Simulation summary

Formula & Symmetry & Case & Functional & Remark & Result \\
\hline
ZnPd2Ta & - & (110) film, thickness ≈ 8 Å, Pt substituted for the outermost Pd & hybrid DFT (HSE06) & - & density of states within about 0.2 eV of the Fermi level 0.544 states/eV per atom \\
AlGaN2 (010) surface & Cm & d_slab = 7.9 Å & PBEsol+D3 & - & ionization energy 5.74 eV \\
Al4CoRhRu2 (11-20) surface & R3m & d_slab = 10.4 Å & DFT (PBEsol) & - & work function 4.80 eV \\
pyrite-type GeN2 (001) surface & - & d_slab = 4.7 Å & HISS & - & calculated band gap 2.90 eV \\
Cr2NbSe5S & Cm & - & r²SCAN+rVV10 & - & mean distance from Se to its 3 nearest neighbours 2.533 Å; mean distance from S to its 3 nearest neighbours 2.400 Å \\
Ti5In & P-62m & (10-10) surface, 17.5 Å film & rev-vdW-DF2 & - & density of states within about 0.2 eV of the Fermi level 1.321 states/eV per atom \\
In2TeS4 & I4/m & (100) surface, 14.5 Å film & hybrid DFT (HSE06) & - & calculated smallest direct gap 2.454 eV \\
SnMoO4 & I41md & - & DFT (PBEsol) & not the ground state & transverse speed of sound in a polycrystal 3.707 km/s; elastic Debye temperature 543.5 K \\
CoMoVTi & F-43m & - & DFT (r2SCAN) & - & volume 13.5 Å³/atom \\
OsTlCl6 & R-3m & neutral Tl vacancy, 32-atom cell, from the pure elements & PET-OMat-S (machine-learned potential) & doubtful: it relaxed to a cell whose proportions differ from the given one's by over 8% & formation energy 2.36 eV \\
FeMn & R-3m & - & PBEsol+DMFT & - & largest lasting moment of a d shell in the paramagnet 0.655 μB; largest instantaneous moment of a d shell 2.131 μB; mass enhancement of the quasiparticles 1.841 \\
Pb3Ba & - & (0001) film, thickness ≈ 14 Å, Sb substituted for the outermost Pb & DFT (PBEsol) & - & work function 3.45 eV \\